Calculated properties

reaction cyclo[CH(Si)CHCHCHCH]* → (Cp)* + Si* on Si-terminated PtSi(011) (axes b < a < c) by r2SCAN+rVV10//rev-vdW-DF2 (remark: the same calculation in rev-vdW-DF2 missed its lab check) -> activation barrier from the adsorbed reactant 0.81 eV
elementary step Ti(CH3)* → Ti(CH2)* + H* over the silicon-terminated (021) facet of C49-phase TiSi2 (axis convention a < c < b) by r2SCAN+rVV10//rev-vdW-DF2 (remark: this method puts whole depositions too far uphill) -> reaction energy (each species adsorbed separately) 0.05 eV
Lu-substituted GaN in the layered hexagonal phase, kept flat, with Lu at 8.33% cation-site occupancy, epitaxial constraint: wurtzite-phase (0001), biaxial strain -1%, single quasirandom configuration, Ga44Lu4N48 by r2SCAN+rVV10 -> effective coordination number of Ga 3.1, mean bond length of Ga 1.835 Å, effective coordination number of Lu 4.3, mean bond length of Lu 2.128 Å, effective coordination number of N 3.0, mean bond length of N 1.841 Å
low-density amorphous InGaZnO4 (5.24 g/cm³), Ga atom (bonded to 4 O; 3.79 Å from the defect) at an O vacancy (charge +2; the missing O was bonded to 1 In and 2 Zn; nearest metals Zn at 2.2 Å, In at 2.4 Å, Zn at 3.0 Å, Ga at 3.1 Å and Ga at 3.2 Å) by r2SCAN (remark: such values missed their lab check; a learned potential made the glass) -> quadrupole coupling C_Q of ⁷¹Ga 20.6 MHz, field-gradient asymmetry η 0.60
a-Si3N4 slab terminated by NH2 (4.3 nm⁻²) and NH (4.3 nm⁻²), MoO2Cl2 adsorbed on a full inhibitor layer of CF3C2H4SH (bound by CF3C2H4SH + NH2* → C3H4SF3* + NH3; 3.4 per nm²), less one molecule per cell,, 1.16 nm² supercell, gas pressure 10 Pa by transition-state theory on optB88-vdW//r2SCAN+rVV10 (remark: not checked against measurements; one patch of a glass that a learned potential made; the reference layer relaxed to a lower form; the slab has a lower form; with estimated vibrations) -> log10 of the equilibrium fractional coverage by the intact molecule, ignoring reactions (400 °C) -7.3
uncovered (111) face of copper, Al atom (bonded to 3 F, and to Cu of the surface) of intact adsorbed AlF3, adsorbed at an areal density of 1.14/nm² by RPBE ΔSCF on r2SCAN+rVV10 geometries (remark: not checked against measurements) -> core-level Al 2p3/2 binding-energy shift (relative to Al bonded to 3 F in gaseous AlF3, after adding the adsorbate-free surface's work function) -5.28 eV
hydrogen-passivated Si(100)-2×1 surface with one hydrogen atom on each dimer atom, etch step (*Si)2(*SiH)Si(NH2) + HF(g) → (*Si)2SiF(NH2) + *SiH2 (HF breaking the Si-Si dimer bond), periodic slab with a lateral area of 1.18 nm² by RPBE//r2SCAN+rVV10 (remark: r2SCAN+rVV10 missed its lab check on barriers) -> activation barrier (from the adsorbed state) 1.68 eV, transition-state energy (relative to the separated reactants) 1.40 eV, reverse barrier 2.27 eV
clean (0001) facet of Ru, MoO2Cl2 adsorbed on a full inhibitor layer of butanal (bound by butanal → C4H7O* + ½ H2; 3.8 per nm²), less one molecule per cell,, lateral cell area: 1.57 nm² by transition-state theory on rev-vdW-DF2//r2SCAN+rVV10 (remark: not checked against measurements; with estimated vibrations) -> Arrhenius activation energy of molecular desorption (400 °C) 2.60 eV, log10 of the rate constant of molecular desorption in s⁻¹ (250 °C) -7.7, log10 of the rate constant of molecular desorption in s⁻¹ (400 °C) -2.0, log10 of the rate constant of molecular desorption in s⁻¹ (550 °C) 1.5
4H-silicon carbide, sulfur replacing silicon, k configuration on the Si sublattice, M(q = +1) = 1 μ_B, M(q = 0) = 0 μ_B by HSE06 + one-dimensional multiphonon theory (remark: the same atoms are lower as another defect; other routes probably dominate; such values missed their lab check badly, and real capture can be far faster) -> direct multiphonon capture cross-section at 300 K (electron capture at charge +1) 3.1e-16 cm², direct multiphonon capture cross-section at 150 K (electron capture at charge +1) 4.7e-16 cm², direct multiphonon capture cross-section at 450 K (electron capture at charge +1) 3e-16 cm², direct multiphonon capture coefficient at 300 K (electron capture at charge +1) 6e-09 cm³/s, activation energy of the capture cross-section near 300 K (electron capture at charge +1) -0.01 eV, direct multiphonon capture cross-section at 300 K (hole capture at charge 0) 1.3e-24 cm²
Rh_6 adsorbed on NH-for-N substituted TiN(111) (the next N layer fully replaced by NH), most favorable adsorption geometry found, cluster unreacted with the surface by PBEsol (remark: the same calculation in r2SCAN+rVV10 missed its lab check; rests on an intact structure that is metastable against reacting with the surface; an idealized termination) -> binding energy per atom against isolated adatoms (positive if bound) 0.59 eV, energy per atom relative to the bulk metal 2.44 eV, binding energy per atom against free atoms (positive if bound) 4.24 eV, energy to split into adsorbed clusters of 4 and 2 atoms 2.62 eV
CH3C(CH)CH2* + O* -> CH3C(CH)CH* + OH* on Mo (321) by rev-vdW-DF2 (remark: not checked against measurements) -> reaction energy (each species adsorbed separately) 0.07 eV
freestanding (100)-oriented tetragonal HfO2 (P42/nmc) thin film with a thickness of 8 cation layers, each surface loses 1 O per 37 Å² cell and gains 2 F per O lost, hkl referred to a 3.6 × 3.6 × 5.2 Å cell by one-shot HSE06 on r2SCAN+rVV10 orbitals and geometries (remark: not checked against measurements; it may have no barrier to the lower form; only metastable) -> surface energy (mean of both faces, relative to the crystal and free HF and H2O at 0 K) 0.28 J/m2, energy relative to the bulk monoclinic (P21/c) phase and free HF and H2O at 0 K 236.4 meV per cation
amorphous Al2O3 surface bearing 7.2 OH groups per nm², reaction Hf(OtBu)4 → Hf(OtBu)3* + OtBu* (Hf(OtBu)4 = tetrakis(tert-butoxo)hafnium), lateral cell area: 2.22 nm² by rev-vdW-DF2//r2SCAN+rVV10 (remark: not checked against measurements; one patch of a glass that a learned potential made; other bonds change too; the slab has a lower form) -> reaction energy (from the separated reactants to the adsorbed products, with the surface annealed) -1.59 eV
diamond (carbon), substitutional cerium atom, uncharged by r2SCAN -> distance from Ce to C (the 4 nearest C) 2.00 Å, stretching force constant between Ce and C (the 4 nearest C) 23.7 eV/Å²
α-quartz silicon dioxide (P3221, trigonal), fluorine replacing oxygen neighboring boron replacing silicon, charge 0, atom: B with 3 O at 1.36 to 1.37 Å, part of the defect by PBEsol ΔSCF on r2SCAN geometries (remark: such values missed their lab check, which had only other elements) -> core-level B 1s binding-energy shift (relative to B on Si's site at charge -1) 1.40 eV
V_OH defect (one H inside an O vacancy) in a-In-Sn-Zn-O with In:Sn:Zn = 3:1:2 by HSE06 (relaxed in HSE06) (remark: a learned potential made the glass; not checked against measurements) -> standard deviation over sites of the reaction energy per H of filling the vacancy from H2 gas (charge 0 when empty and +1 when filled, Fermi level at the conduction band minimum) 0.37 eV
non-crystalline Al2SiO5, reaction Si-O + NH3 → Si-NH2 + H-O of one molecule with one Si-O bond, for cleavage of one 1.6 Å bond chosen for its low final-state energy, with attack on Si bound to 4 O and the leaving O bridging 1 Si and 1 Al at 156° by rev-vdW-DF2 on r2SCAN+rVV10 geometries (remark: not checked against measurements; a learned potential made the glass; other bonds change too; the search is unsure in glasses with a metal) -> energy of the molecule beside the bond before it reacts (relative to the free gas and the empty glass) -1.22 eV
cleavage of the Si–C bond in SiF3-CH3, a molecular model of low-k organosilicate glass, by the OH⁻ ion in water, 1 further explicit water, etchant at 1 mol/L, associative path by ωB97M-V/SMD//B3LYP-D4 (remark: this method missed its lab check; with so few waters the separated reactants lie too high, so the etchant seems too reactive) -> gas-phase electronic part of the Gibbs energy barrier at 25 °C 171.1 kJ/mol, continuum solvation part of the Gibbs energy barrier at 25 °C -28.0 kJ/mol, zero-point part of the Gibbs energy barrier at 25 °C -7.8 kJ/mol, thermal enthalpy part of the Gibbs energy barrier at 25 °C -5.5 kJ/mol, entropic (-TΔS) part of the Gibbs energy barrier at 25 °C 14.5 kJ/mol
gas-phase reaction TaEt3 → TaEt2 + Et by PBE0-D3(BJ) (remark: a ground state's spin is unsure) -> bond dissociation enthalpy at 298 K 271.9 kJ/mol, reaction entropy at 298 K and 1 bar 181 J/(mol K)
reaction cyclo[CH2CH2CH2CH2CH]* → cyclo[CH2CH2CH2CHCH]* + H* on Al-terminated Al3Ti(110) by rev-vdW-DF2 (remark: this method missed its lab check) -> activation barrier from the adsorbed reactant 1.03 eV
the reaction cyclo[CH(SiH)CHCHCHCH]* → cyclo[CH(Si)CHCHCHCH]* + H* on Co/Si-terminated CoSi2(110) by rev-vdW-DF2 (remark: not checked against measurements) -> reaction energy (each species adsorbed separately) 0.03 eV
the gas-phase reaction TiCp2F2 → TiCp2F + F by ωB97M-V//PBE0-D3(BJ) -> bond dissociation enthalpy at 298 K 439.7 kJ/mol, Gibbs energy of reaction at 298 K and 1 bar 394 kJ/mol, Gibbs energy of reaction at 500 K and 1 bar 363 kJ/mol, Gibbs energy of reaction at 700 K and 1 bar 332 kJ/mol
CO adsorbed on Rh(111) with an O precoverage of 4.0 nm⁻², simulation cell of 1.01 nm² in the surface plane by r2SCAN+rVV10//rev-vdW-DF2 (remark: the same calculation in rev-vdW-DF2 missed its lab check on clean surfaces; the search may have missed a lower arrangement of the layer; the slab's lower magnetic state isn't used) -> adsorption energy (negative if bound) -2.13 eV, change in adsorption energy from the clean surface (positive if weaker) 0.17 eV
reaction PtOBr(g) + e⁻ → PtBr⁺(g) + O⁻(g) + e⁻ by ωB97M-V//ωB97X-D3(BJ) (remark: not checked against measurements; unsure, as CCSD(T) disagrees; a ground state's spin is unsure; spin-contaminated) -> thermochemical threshold energy at 0 K 11.39 eV
an adlayer of atomic H on Si-terminated HfSi(210) (axes b < c < a), 1.07 nm² cell by optB88-vdW//rev-vdW-DF2 (remark: not checked against measurements; the surface itself rearranges; at best metastable in rev-vdW-DF2) -> mean formation energy per adsorbate (23.4 per nm², against H2(g)) -0.02 eV
Al3Ni2 (P-3m1, trigonal), antisite aluminum on the nickel sublattice by r2SCAN + defect scattering theory (remark: not checked against measurements) -> residual resistivity in the dilute limit (averaged over directions) 7.17 μΩ cm per at.%, residual resistivity in the dilute limit (along a) 5.38 μΩ cm per at.%, residual resistivity in the dilute limit (along c) 10.7 μΩ cm per at.%
a parallel bilayer of CdI2-type PbCl2 on InSe in AbbA CaB stacking, sites lettered from the bottom, anions in capitals, strained to a common lattice by HSE06 on r2SCAN+rVV10 geometries (remark: not checked against measurements) -> valence band maximum relative to the vacuum above (at 0.19 of the way from Γ to K) -6.332 eV, share of the valence band maximum on layer 1 from the bottom 96 %, share of the valence band maximum on layer 2 from the bottom 4 %, conduction band minimum relative to the vacuum above (at Γ) -4.259 eV, share of the conduction band minimum on layer 1 from the bottom 91 %, share of the conduction band minimum on layer 2 from the bottom 9 %
non-crystalline Nb2O5, one Ne atom, at one cell's limiting aperture, a ring window of 6 Nb and 6 O atoms, centered 2.04 Å from the closest atom of the undeformed glass, nearest contact Ne–O 2.56 Å by PBE0-D3(BJ) on r2SCAN+rVV10 geometries (remark: not checked against measurements; a learned potential made the glass; bonds of the glass change) -> barrier to permeation (highest point of the easiest path through the glass, relative to the free gas) 0.31 eV, barrier to diffusion (highest point of the easiest path through the glass, relative to the lowest site) 0.39 eV
splitting of WO2(NH2)⁺ in vacuum into neutral WO2 and the NH2 cation by ωB97M-V//ωB97X-D3(BJ) (remark: not checked against measurements; spin-contaminated) -> dissociation energy at 0 K 7.03 eV
iridium (111) surface with adsorbed NH3, simulation cell of 1.03 nm² in the surface plane by harmonic free energies on r2SCAN+rVV10//rev-vdW-DF2 (remark: rough, and ignores reactions) -> equilibrium coverage (200 °C, under 10 Pa of NH3) 2.9 per nm², equilibrium coverage (300 °C, under 10 Pa of NH3) 1.0 per nm², equilibrium coverage (400 °C, under 10 Pa of NH3) 0.0 per nm²
tantalum metal (Im-3m, cubic), self-supporting film (orientation (111), thickness 1.81 nm), [10-1] transport, 19 ML slab, 300 K by PBEsol on rescaled r2SCAN geometries (remark: not checked against measurements; functionals differ widely on its moments) -> ballistic conductance per width 16.9 G₀/nm, ballistic conductance per cross-sectional area 0.728 ×10¹⁵ S/m², ratio to the bulk's ballistic conductance per area 0.406, ratio to the bulk's conductivity (at the same constant relaxation time) 0.159
aqueous cleavage of the Ti-N bond of Ti(OOH)(OH)2-NHTi(OH)3 (a cluster model of titanium nitride in peroxide) by HF with H3O⁺, route starting with metal binding of the new group, in 1 M pre-associated etchant with 3 extra explicit solvent waters by r2SCAN-D4/SMD//B3LYP-D4 (remark: this method missed its lab check; rough, as its top isn't a saddle; the metal has fewer neighbors than in many solids, so may react far more easily than its film; the metal may hold too few waters; ωB97M-V's barriers on metals are below measured ones; forms with a further bridge, which can be much lower, were left out) -> Gibbs energy barrier at 25 °C (largest rise from the reactants or any minimum reached first) 21.2 kJ/mol, log10 of the Eyring rate per bond in s⁻¹ (25 °C, 1 mol/L of preassociated etchant) 9.1